compound; symmetry; theory; result
Ca2ScAgS4; P2/m; HSE; "theoretical Eg^dir 2.151 eV; hole effective mass (harmonic mean over directions) 0.572 m_0"
ScY6GaN8; P3m1; HSE; "theoretical Eg^dir 2.081 eV; hole effective mass (harmonic mean over directions) 0.349 m_0; median optical excitation energy 6.707 eV"
CdZnTe2; P3m1; LDA; theoretical Eg^dir 0.586 eV
HfSnS4; P-3m1; HISS+SOC; theoretical Eg^dir 2.872 eV